Calculated properties

When Ga2Al4Sb5P (P3m1, #156) is calculated with MS1, the me* is 0.15 m0.
When americium dioxide (I41/amd, #141) is calculated with WC (remark: doubtful), the computed VBM–CBM gap is 0.00 eV.
When CsGeO6Br (P312, #149) is calculated with AM05, the bulk modulus is 55 GPa.
We ran HSE06 on Sc5SiSeS3 (Cm, #8) ((010) in-plane biaxial strain of -1.2%) and found that its mean atomic volume is 18.3 Å3/atom.
We ran MS0 on WRu2Ni3Al4 (P4mm, #99) (ε_[110] = +2%, uniaxial) and found that its average DOS within approximately ±0.2 eV of the Fermi level is 0.585 states/eV per atom.
When MnFe14Co (Cmmm) (-0.5% uniaxial strain along [100]) is calculated with PET-OMat-S (machine-learned potential), the mean atomic volume is 11.4 Å3/atom.
We ran MS0 on Hf3IrAu2Al3 (P-62m, #189) (at 4 GPa) and found that its average DOS within approximately ±0.2 eV of the Fermi level is 0.444 states/eV per atom.
We ran optPBE-vdW on MgSn5S6 (C2/m, #12) and found that its me* is 0.19 m0.
When Fe2CoCuB4 (Imm2, #44) is calculated with MACE-MPA-0 (machine-learned potential), the mean atomic volume is 7.9 Å3/atom.
When Ga2AlPS3 (Cm, #8) is calculated with MACE-MPA-0 (machine-learned potential), the bulk modulus is 51 GPa.
When Rb2SiSb2 (Ibam, #72) ((010) in-plane biaxial strain of -0.5%) is calculated with PBEsol, the mean atomic volume is 37.8 Å3/atom.
When Ga2SeTe2 (Imm2, #44) (uniaxial strain ∥ [100]: +2.25%, transverse dimensions constant) is calculated with GLLB-SC, the me* is 0.16 m0.
When RuCo8 (I4/mmm, #139) is calculated with vdW-DF2 (remark: doubtful: it includes the strain energy of another functional's geometry), the heat of formation is 0.11 eV/atom.
We ran PBEsol on WFe2Ni5 (I4/mmm, #139) (remark: without LO-TO splitting) and found that its ω_max(Γ) is 292 cm-1.
We ran LAK on Ca2ScNbO6 (Fm-3m, #225) and found that its heat of formation is -3.26 eV/atom.
When HP1-silicon disulfide (sheared by +3.6% between the [010] and [100] axes) is calculated with r2SCAN+rVV10, the hole effective mass mh* harmonically averaged over directions is 1.614 m0.